Formula, Case, Theory, Remark, Result
"amorphous mixed oxide of indium, gallium and zinc in the atomic proportions 1:2:1", "Zn atom (neighbours O at 1.92, 1.95 and 1.99 Å; H at 1.73 Å; nearest metal Zn at 2.98 Å; 1.73 Å from the defect) at an O vacancy holding one H (charge -1; as H on metal; the missing O was bonded to 1 In, 2 Ga and 1 Zn; nearest metals Zn at 1.8 Å, In at 2.2 Å, Ga at 2.4 Å, Ga at 3.1 Å and Zn at 3.4 Å)", r2SCAN ΔSCF, "not checked against measurements; a learned potential made the glass; it may ionize in a larger cell; metals trap two of the electrons, and in HSE06 such forms are almost never as stable as charge +1; without the cell's charged background, about 0.2 eV higher per unit of positive charge", core-level Zn 2p binding-energy shift (relative to its element's mean in the defect-free film) 0.02 eV
InGaZnO4 with an amorphous structure, "Zn atom (with a share of the trapped electrons; neighbours O at 1.93, 1.99 and 2.12 Å; nearest metal In at 2.69 Å; 2.92 Å from the defect) at interstitial H (charge -1; as a hydroxyl; nearest metals Ga at 2.5 Å, In at 2.6 Å, Zn at 2.8 Å, Zn at 2.9 Å and In at 3.1 Å)", LAK ΔSCF on r2SCAN geometries, "not checked against measurements; a learned potential made the glass; it may ionize in a larger cell; metals trap two of the electrons, and in HSE06 such forms are almost never as stable as charge +1; without the cell's charged background, about 0.2 eV higher per unit of positive charge", core-level Zn 2p binding-energy shift (relative to its element's mean in the defect-free film) -0.45 eV
non-crystalline In-Zn oxide of metal composition In:Zn = 1:3, "Zn atom (neighbours O at 1.91, 1.94 and 2.05 Å; nearest metal Zn at 2.74 Å; 3.91 Å from the defect) at interstitial H (charge +1; as a hydroxyl; nearest metals Zn at 2.3 Å, Zn at 2.4 Å, Zn at 2.5 Å, Zn at 2.6 Å and Zn at 2.7 Å)", LAK ΔSCF on r2SCAN geometries, "not checked against measurements; a learned potential made the glass; without the cell's charged background, about 0.2 eV higher per unit of positive charge", core-level Zn 2p binding-energy shift (relative to its element's mean in the defect-free film) 0.97 eV
amorphous In-Ga-Zn oxide (In:Ga:Zn = 1:3:6), "Zn atom (with a share of the trapped electrons; neighbours O at 1.95, 2.00 and 2.02 Å; nearest metal Zn at 2.62 Å; 1.8 Å from the defect) at an O vacancy (charge 0; the missing O was bonded to 4 Zn; nearest metals Zn at 1.6 Å, Zn at 1.7 Å, Zn at 1.8 Å, Zn at 1.9 Å and Zn at 2.7 Å)", LAK ΔSCF on r2SCAN geometries, not checked against measurements; a learned potential made the glass, core-level Zn 2p binding-energy shift (relative to its element's mean in the defect-free film) 0.33 eV
amorphous Ga-Zn oxide (Ga:Zn = 1:1), "Zn atom (with a share of the trapped electrons; neighbours O at 2.00, 2.01 and 2.06 Å; nearest metal Ga at 2.56 Å; 1.79 Å from the defect) at an O vacancy (charge 0; the missing O was bonded to 1 Ga and 3 Zn; nearest metals Zn at 1.5 Å, Ga at 1.7 Å, Zn at 1.8 Å, Zn at 2.5 Å and Ga at 3.3 Å)", LAK ΔSCF on r2SCAN geometries, not checked against measurements; a learned potential made the glass, core-level Zn 2p binding-energy shift (relative to its element's mean in the defect-free film) 0.30 eV
amorphous In-Ga-Zn oxide (In:Ga:Zn = 1:4:1), "Zn atom (neighbours O at 1.97, 2.00, 2.01 and 2.02 Å; nearest metal Zn at 3.04 Å), defect-free, quenched sample 2", LAK ΔSCF on r2SCAN geometries, not checked against measurements; a learned potential made the glass, core-level Zn 2p binding-energy shift (relative to its element's mean in the defect-free film) 0.00 eV
amorphous In-Ga-Zn oxide (In:Ga:Zn = 1:1:2), "Zn atom (neighbours O at 1.90, 1.94, 1.94 and 2.02 Å; nearest metal Zn at 3.07 Å; 2.49 Å from the defect) at interstitial H (charge +1; as a hydroxyl; nearest metals Zn at 2.5 Å, Zn at 2.6 Å, Zn at 2.6 Å, Zn at 2.9 Å and Zn at 3.0 Å)", r2SCAN ΔSCF, "not checked against measurements; a learned potential made the glass; includes a lasting rearrangement of the glass; without the cell's charged background, about 0.2 eV higher per unit of positive charge", core-level Zn 2p binding-energy shift (relative to its element's mean in the defect-free film) 0.18 eV
"amorphous mixed oxide of indium, gallium and zinc in the atomic proportions 2:1:3", "Zn atom (neighbours O at 1.90, 1.96, 1.99 and 2.02 Å; nearest metal Zn at 2.83 Å), quenched sample no. 2, free of defects", HSE06 ΔSCF on r2SCAN geometries, not checked against measurements; a learned potential made the glass, core-level Zn 2p binding-energy shift (relative to its element's mean in the defect-free film) 0.03 eV
amorphous In-Ga-Zn oxide (In:Ga:Zn = 1:3:2), "Zn atom (neighbours O at 1.92, 1.96 and 1.98 Å; H at 1.76 Å; nearest metal Ga at 2.96 Å; 1.76 Å from the defect) at interstitial H (charge -1; as H on metal; nearest metals Zn at 1.8 Å, In at 1.8 Å, Ga at 2.6 Å, Zn at 2.9 Å and Zn at 3.0 Å)", LAK ΔSCF on r2SCAN geometries, "not checked against measurements; a learned potential made the glass; usually not the lowest form at this charge; without the cell's charged background, about 0.2 eV higher per unit of positive charge", core-level Zn 2p binding-energy shift (relative to its element's mean in the defect-free film) -0.27 eV
"amorphous mixed oxide of indium, gallium and zinc in the atomic proportions 2:1:1", "Zn atom (neighbours O at 1.89, 1.91 and 2.06 Å; H at 1.66 Å; nearest metal In at 2.88 Å; 1.66 Å from the defect) at an O vacancy holding one H (charge -1; as H on metal; the missing O was bonded to 3 In and 1 Zn; nearest metals Ga at 1.6 Å, In at 1.7 Å, In at 2.4 Å, Zn at 3.0 Å and In at 3.6 Å)", r2SCAN ΔSCF, "not checked against measurements; a learned potential made the glass; metals trap two of the electrons, and in HSE06 such forms are almost never as stable as charge +1; without the cell's charged background, about 0.2 eV higher per unit of positive charge", core-level Zn 2p binding-energy shift (relative to its element's mean in the defect-free film) 0.09 eV
"amorphous mixed oxide of indium, gallium and zinc in the atomic proportions 4:2:3", metal atom (of those within 4 Å) whose 1s level changes most at an O vacancy (charge +2), r2SCAN ΔSCF, "not checked against measurements; a learned potential made the glass; without the cell's charged background, about 0.2 eV higher per unit of positive charge; some sites aren't minima in HSE06; some sites include a lasting rearrangement of the glass", "core-level Zn 2p binding-energy shift (relative to its element's mean in the defect-free film, mean over 11 sites where that is Zn) 0.48 eV; core-level Zn 2p binding-energy shift (relative to its element's mean in the defect-free film, lowest of 11 sites where that is Zn) -0.22 eV; core-level Zn 2p binding-energy shift (relative to its element's mean in the defect-free film, highest of 11 sites where that is Zn) 1.10 eV; core-level Zn 2p binding-energy shift (relative to its element's mean in the defect-free film, mean over the 3 sites where it's bonded to 3 O) 0.61 eV; core-level Zn 2p binding-energy shift (relative to its element's mean in the defect-free film, mean over the 8 sites where it's bonded to 4 O) 0.43 eV"
a-HfO2-coated a-InGaZnO4, Zn atom (bonded to 4 O at 1.85 to 2.10 Å; 2.1 Å from the defect's centre; 1.4 Å into the amorphous HfO2 from the interface) at an O vacancy with added 2 F (charge 0; 0.8 Å into the amorphous HfO2 from the interface) in a stack, HSE06 ΔSCF, atoms' shifts narrowly missed their lab check; one small model of the interface; includes a wider rearrangement of the stack; atoms move off their sites; the band offset between the layers probably has the wrong sign, core-level Zn 2p binding-energy shift (relative to the mean line inside the amorphous InGaZnO4 without the defect) -0.37 eV